First-principles data

PBEsol predicts that B20 rhodium silicide (space group No. 198) (r2SCAN-relaxed structure) has a product ρλ of resistivity and mean free path (constant mean free path) of 74.8 ×10⁻¹⁶ Ω m².

PBEsol gives the band of the bend of OH bonded to Si (the highest in wavenumber of 3 such; one mode per cell) at the reacting site before the step Hf-O-H* + ZrCl4 → Hf-O-ZrCl3* + HCl (earlier: HfCl4 binds at O-H and loses Cl as HCl, then H2O replaces the grafted group's Cl with OH, releasing HCl (three times)) on α-cristobalite SiO2(101) with 4.9 single silanols per nm² (1.6 nm² cell) (remark: not checked against measurements) an infrared intensity (per cell, field normal to the surface) of 27 km/mol.

harmonic transition-state theory on RPBE//rev-vdW-DF2 gives *TaBr4 → *TaBr3 + *Br on TaSi2(10-12) (Si-terminated) a log10 of the forward rate constant in s⁻¹ (200 °C) of 12.4, a log10 of the forward rate constant in s⁻¹ (300 °C) of 12.4 and a log10 of the forward rate constant in s⁻¹ (400 °C) of 12.4.

r2SCAN predicts that niobium (space group No. 229) (pure shear stress on the (001) plane in the [100] direction) (remark: the structure may change to another form before the highest stress) has a distance between the Nb-Nb neighbours that the load stretches most (at 4.4% shear strain) of 2.903 Å, a distance between the Nb-Nb neighbours that the load stretches most (at 5.2% shear strain) of 2.912 Å, a distance between the Nb-Nb neighbours that the load stretches most (at 6.1% shear strain) of 2.920 Å, a distance between the Nb-Nb neighbours that the load stretches most (at 7% shear strain) of 2.929 Å, a distance between the Nb-Nb neighbours that the load stretches most (at 10.5% shear strain) of 2.966 Å and a distance between the Nb-Nb neighbours that the load stretches most (at 14% shear strain) of 3.004 Å.

r2SCAN+rVV10 predicts that wurtzite AlN with In on 4.17% of the cation sites and Gd on 4.17% of the cation sites (stress-free, one quasi-random Al44In2Gd2N48 cell) has a mean Bader charge of Al of 2.50 e, a mean Bader charge of In of 1.54 e, a mean Bader charge of Gd of 1.87 e and a mean Bader charge of N of -2.43 e.

transition-state theory on optB88-vdW//r2SCAN+rVV10 predicts that H2O adsorbed on a full inhibitor layer of acetic acid (bound by AcOH + OH* → C2H3O2* + H2O; 3.9 per nm²) on amorphous Ta2O5 surface with an OH density of 4.7 nm⁻² (surface cell area 1.27 nm², p = 10 Pa) (remark: r2SCAN+rVV10 missed its lab check on layers' densities and losses; includes a rearrangement of the surface; one patch of a glass that a learned potential made; the reference surface relaxed to a lower form; the slab has a lower form) has a log10 of the equilibrium fractional coverage by the intact molecule, ignoring reactions (250 °C) of -2.8.

r2SCAN+rVV10//rev-vdW-DF2 predicts that the elementary step *BH → *B + *H on Co(0001) (remark: the same calculation in rev-vdW-DF2 missed its lab check) has an activation barrier from the adsorbed reactant of 0.79 eV.

HSE06 on r2SCAN geometries predicts that Ge:Bi (Fd-3m, 3.12 at.% substitutional, N_Bi = 1.4×10²¹ cm⁻³) (neutral dopants in a periodic supercell, undoped r2SCAN lattice parameters, without SOC, CBM taken at L) (remark: not checked against measurements) has a shift on doping of the lowest level into which the conduction band edge splits of -0.329 eV, a spectral weight of the lowest level into which the conduction band edge splits of 23 %, a shift on doping of the second-lowest level into which the conduction band edge splits of -0.054 eV and a spectral weight of the second-lowest level into which the conduction band edge splits of 73 %.

LAK on r2SCAN geometries gives a Ga atom (neighbours O at 1.80, 1.85 and 1.87 Å; nearest metal Zn at 2.79 Å; 1.86 Å from the defect) with the most spin in its sphere at an O vacancy (charge +1; the missing O was bonded to 2 In, 1 Ga and 1 Zn; nearest metals Ga at 1.9 Å, In at 2.1 Å, Zn at 2.5 Å, In at 2.7 Å and Ga at 3.0 Å) in amorphous In-Ga-Zn-O (In:Ga:Zn = 1:1:2) (remark: not checked against measurements; a learned potential made the glass; the isotropic part lacks core polarization; this form is never the stable one in HSE06) an isotropic ⁶⁹Ga hyperfine coupling of 1073 MHz, a principal ⁶⁹Ga hyperfine value (smallest in size) of 1020 MHz, a principal ⁶⁹Ga hyperfine value (middle in size) of 1021 MHz and a principal ⁶⁹Ga hyperfine value (largest in size) of 1179 MHz.

transition-state theory on r2SCAN+rVV10 gives the reaction HfCp(NMe2)3 → Hf(C5H5)(NMe2)2* + NMe2* (HfCp(NMe2)3 = (cyclopentadienyl)tris(dimethylamido)hafnium) at a full inhibitor layer of HCOOH (bound by HCOOH → CHO2* + ½ H2; 6.7 per nm²) on bare Cu(111) (1.48 nm² cell, gas at 10 Pa) (remark: not checked against measurements; a lower path may exist; a surface atom is drawn up, over an unknown barrier; from a constrained structure, not a true saddle; the inhibitors move aside, over an unknown barrier; with estimated vibrations) a log10 of the prefactor of the reaction from the adsorbed state in s⁻¹ (250 °C) of 9.8 and a log10 of the rate constant of the reaction from the adsorbed state in s⁻¹ (250 °C) of -12.3.

PBE0-D3(BJ)//ωB97X-D3(BJ) predicts that the gas-phase abstraction reaction of H atoms with CoCl2 to give CoCl and HCl (remark: the same calculation in ωB97M-V missed its lab check on activation energies; the saddle lies below the separated products) has an activation enthalpy at 298 K (from separated reactants, triplet path) of -105.6 kJ/mol.

HSE06 gives an O vacancy with added H and F near the interface of amorphous Al2O3 on bixbyite In2O3(001) (site in bixbyite In2O3, depth 0.0 Å, origin at interface 1) (remark: one site in one model; not checked against measurements) a passivation reaction energy (negative if exothermic) exchanging atoms with H2 molecules and F2 molecules (Fermi level at mid-gap of bixbyite In2O3) of -6.10 eV and a passivation reaction energy (negative if exothermic) from HF (Fermi level at mid-gap of bixbyite In2O3) of -3.20 eV.